Simulation summary

formula & symmetry & case & theory & remark & result \\
\hline
Ga2O3 in the amorphous phase & - & Ga atom (neighbours O at 1.84, 1.84 and 1.85 Å; nearest metal Ga at 3.03 Å; 1.67 Å from the defect) with the most spin in its sphere at an O vacancy (charge +1; the missing O was bonded to 3 Ga; nearest metals Ga at 1.7 Å, Ga at 1.9 Å, Ga at 2.1 Å, Ga at 3.0 Å and Ga at 3.5 Å) & HSE06 on r²SCAN geometries & a learned potential made the glass; this form is never the stable one in HSE06 & integrated s spin density within the atom's PAW sphere 0.090 electrons; p contribution to the atom's net spin in its projector augmented-wave (PAW) sphere 0.097 electrons; d spin density integrated over the atom's PAW sphere 0.012 electrons \\
reaction Al(Cp)* → Al* + (Cp)* on Al-terminated θ-CuAl2(001) precovered with 10.9 Al per nm² & - & cell cross-section 1.46 nm^2 & r²SCAN+rVV10//rev-vdW-DF2 & the same calculation in rev-vdW-DF2 missed its lab check on clean surfaces' barriers; the surface itself rearranges & activation energy from the adsorbed reactant 0.76 eV \\
Si & - & carbon interstitial (C_{i}), charge -1, spin 1/2, about Cs symmetry, nucleus: Si with 4 Si at 2.33 to 2.36 Å, 5.49 Å from the atom with the most spin, mean of 2 alike & HSE06 & the isotropic part lacks core polarization & ²⁹Si isotropic hf coupling (A_xx + A_yy + A_zz)/3 -20.6 MHz; b(²⁹Si) (A∥ = a + 2b) -0.82 MHz \\
ZnInGaO4 & R3m & Pt on In's site, ordered model, charge +1 & HSE06 & its small supercell probably lowers the symmetry & d(Pt–O) for the 6 closest O atoms 2.04 Å; longitudinal force constant Φ_L(Pt–O) for the 6 O atoms nearest to Pt 10.2 eV/Å² \\
Cl/GaAs(110) with 4.4 Cl atoms nm⁻² adsorbed on the originally clean surface & - & reaction Cl(g) → Cl(surface), 1.35 nm^2 surface supercell & RPBE//r²SCAN+rVV10 & r2SCAN+rVV10 missed its lab check on metals; a rebuilt layer, which a real surface needn't reach & integral reaction energy at this coverage, averaged from zero coverage -2.77 eV \\
TiCl4 adsorbate on a fluorinated m-HfO2(-111) slab, 18.3 F atoms/nm² & - & molecular adsorbate, areal density 0.76 nm⁻² & RPBE-D3//r²SCAN+rVV10 & not checked against measurements; partly dissociated, with a bond stretched by over 18%; the surface is metastable, as it has a lower form; a bond of the surface opens & adsorption energy, negative when adsorption is favourable -0.37 eV \\
Cl-terminated Si0.75Ge0.25(001)-(2×1) at the in-plane lattice parameter of Si (−1.0% strain) & - & reaction H(g) + Cl* → HCl(g) (abstraction by a radical) at a surface Si atom, periodic surface cell, 2.36 nm² & r²SCAN+rVV10 & this method missed its lab check on barriers; one random arrangement of the alloy & transition-state energy relative to the adsorbed state 0.25 eV; TS energy vs. separated reactants 0.18 eV; reverse barrier from the adsorbed products 0.81 eV; effective energy barrier including the desorption step (largest climb from any state to any later state) 0.26 eV \\
N,N'-dimethyl-2,4-pentanediimine (enamine) adsorbed on α-cristobalite SiO2(101) with 4.9 single silanols per nm² & - & coverage 0.61 per nm², reacted: C7H15N2 (with H from the surface, unbound) & RPBE-D3//r²SCAN+rVV10 & the same calculation in r2SCAN+rVV10 missed its lab check; other products may be lower & reactive adsorption energy from the gas (negative if exothermic) -1.21 eV \\
an isolated pair of neutral Y and Os atoms & - & lowest electronic state found, classical scattering by the repulsive part of the potential, by centre-of-mass energy & scalar-relativistic CCSD(T) & not checked against measurements & momentum-transfer cross section at 100 eV 4.80 Å²; momentum-transfer cross section at 300 eV 3.25 Å²; momentum-transfer cross section at 1000 eV 1.91 Å² \\
gaseous As(NH2)2⁺ & - & singlet, cation of: diamidoarsenic & ωB97X-D3(BJ) & - & Hirshfeld charge on As 0.66 e; net charge of each amido ligand from Hirshfeld population analysis 0.17 e \\
complexation equilibrium [Cu(H2O)6]²⁺ + CH2N5⁻ ⇌ [Cu(CH2N5)(H2O)5]⁺ + H2O in water & - & ligand, in any protonation state: 5-aminotetrazolate & PBE0-D3(BJ)/SMD//B3LYP-D4 with 12 explicit outer waters & the same calculation in ωB97M-V/SMD missed its lab check; the method's mean absolute error on like measurements is 2.2 log units; a structure keeps a stray imaginary mode & log10 of the complex formation constant at 25 °C 5.1 \\
zinc-blende SiGe & F-43m & Mn on Si's site, an ordered alloy, net spin 2 μB at charge +1 and 3 μB at charge 0 & DD-r²SCAN & may be a broken-symmetry spin state & ΔQ in the one-dimensional configuration coordinate diagram (+1/0) 1.51 amu^½ Å; maximum ionic displacement between the +1 and 0 charge states 0.06 Å \\
gaseous Ru(OMe)3 & - & name: trimethoxoruthenium & PBE0-D3(BJ)//ωB97X-D3(BJ) & not checked against measurements; a ground state's spin is unsure & electron affinity (adiabatic) 1.18 eV; anion VDE 1.67 eV \\
hydrogenated amorphous silicon carbide (SiC:H) with 42% H (modelled as Si40C44H60) & - & one triplet O2 molecule & transition-state theory on r²SCAN+rVV10 & not checked against measurements; the glass is a bond-switching model; the search can miss sites where the gas takes an electron or reacts; uncertain by an order of magnitude or more; a real film may be far more permeable; in some cells the gas is partly an ion, which semilocal DFT favours, or another electronic state may be lower & decadic logarithm of the gas permeability coefficient in mol/(m s Pa), low-concentration limit, 25 °C, median of 5 model cells -41.8; decadic logarithm of the gas permeability coefficient in mol/(m s Pa), low-concentration limit, 200 °C, median of 5 model cells -32.1; decadic logarithm of the gas permeability coefficient in mol/(m s Pa), low-concentration limit, 400 °C, median of 5 model cells -27.2 \\
HCHO adsorbed on the hydroxylated anatase TiO2 (001) surface (4.7 terminal OH nm⁻²) & - & coverage 0.78 per nm², reacted: CH3O2 (with OH from the surface, on Ti) & ωB97M-V//r²SCAN+rVV10 & not checked against measurements; the real surface's reconstruction is left out; other products may be lower & reactive adsorption energy from the gas (negative if exothermic) -0.99 eV \\
a-In-Ga-O (cation ratio In:Ga = 2:1) & - & In atom (neighbours O at 2.06, 2.09, 2.17, 2.17 and 2.46 Å; nearest metal Ga at 3.11 Å; 3.68 Å from the defect) at an O vacancy holding one H (charge 0; as H on metal; the missing O was bonded to 2 In and 1 Ga; nearest metals In at 1.9 Å, In at 2.0 Å, Ga at 2.7 Å, In at 3.4 Å and In at 3.6 Å) & HSE06 on r²SCAN geometries & not checked against measurements; a learned potential made the glass; it may ionize in a larger cell; this method's Ga and In couplings were 30 to 70% too small in two measured radicals; the isotropic part lacks core polarization; this form is never the stable one in HSE06 & isotropic hyperfine interaction with the indium-115 nucleus 257 MHz; smallest-magnitude principal value of the ¹¹⁵In hyperfine tensor 230 MHz; intermediate-magnitude principal value of the ¹¹⁵In hyperfine tensor 235 MHz; ¹¹⁵In HFCC (largest-magnitude principal component) 306 MHz \\
an isolated pair of neutral Li and Al atoms & - & lowest electronic state found, relative to the separate atoms & scalar-relativistic PBE0 & not checked against measurements & interaction energy ΔE_int at 1.2 Å 8.403 eV; interaction energy ΔE_int at 1.3 Å 6.206 eV; interaction energy ΔE_int at 1.4 Å 4.544 eV; interaction energy ΔE_int at 1.5 Å 3.260 eV; interaction energy ΔE_int at 1.6 Å 2.267 eV; interaction energy ΔE_int at 1.8 Å 0.939 eV \\
Ruddlesden-Popper-type Sr2TiO4 & - & (001) film at -3% biaxial strain, space group Cmce, the ideal Ruddlesden-Popper cell's axes a ≤ b & PBEsol & the same calculation in r2SCAN+rVV10 missed its lab check; r2SCAN+rVV10 missed a lab check of how strain shifts anatase's soft mode & frequency of the a-polarised soft phonon 139 cm^-1; soft-mode frequency (E ∥ b) 139 cm^-1; c-axis soft-mode frequency 220 cm^-1; soft-mode share of the a-axis lattice permittivity 0.10; ratio of the soft-mode dielectric strength to the ionic permittivity along b 0.10; fractional soft-mode contribution to ε_ion along c 0.36 \\
2H-MoS2 & - & molybdenum-site lithium (Li_{Mo}) & r²SCAN+rVV10 with HSE06 band edges & - & transition level ε(1-/0) measured from the VBM 0.29 eV; transition level ε(1-/0) measured down from the CBM 1.19 eV \\
β-Si3N4(0001) with 6.0 NH2 and 6.0 NH per nm² & - & band of the rock of NH2 bonded to Si (the lower in wavenumber of 2 such; one mode per cell) at the reacting site after the step N-MoF5* + NH3 → N-MoF4(NH2)* + HF (earlier: MoF6 binds at N-H and loses F as HF; one surface proton had also moved), 1.5 nm² cell & rev-vdW-DF2 & not checked against measurements; the product may have lower forms; less sure, as it couples to atoms that were held & IR intensity per cell from the dynamic dipole normal to the surface 0.2 km/mol \\
single gas-phase pair of neutral Ni and Hf atoms & - & lowest electronic state obtained, classical binary collision, repulsive part of the potential only, hafnium on nickel at rest, incident energy in the lab frame & scalar-relativistic r²SCAN & not checked against measurements & nuclear stopping cross section at 404 eV 589 eV Å²; nuclear stopping cross section at 1212 eV 1170 eV Å²; nuclear stopping cross section at 4041 eV 2320 eV Å²; nuclear stopping cross section at 12123 eV 3910 eV Å² \\
gaseous TiCl4(PH3) & - & name: tetrachloro(phosphine)titanium & ωB97M-V//ωB97X-D3(BJ) & not checked against measurements; DFT may falsely share the charge between the ion's pieces & adiabatic IP (cation fragments into a weakly bound complex) 9.32 eV \\
monoclinic ZrO2 & - & hydrogen interstitial paired with zirconium-site lanthanum (H_{i}–La_{Zr}), charge -2, C1 symmetry, local vibrational mode: the 3rd highest of 3 & r2SCAN & - & harmonic frequency ω 950 cm^-1; ω_harm (72-site cell, 1 k-point) 941 cm^-1; harmonic frequency ω with an O atom 2.32 Å away from the defect's H labeled as ¹⁸O instead of ¹⁶O 947 cm^-1 \\
bare RuAl(110) & - & surface Ru atom (bonded to 6 Al and 4 Ru, and to N of the adsorbate; 0.2 Å above the adsorbate-free surface's top heavy atom) beside intact adsorbed HNEt2, coverage 1.00 per nm² & RPBE ΔSCF on r²SCAN+rVV10 geometries & its lab check passed, but had no case like this; its calibration, in a metal, may not carry over & Ru 3d5/2 core-level binding energy (CLBE, Fermi-level reference, aligned to one measured peak) 278.85 eV \\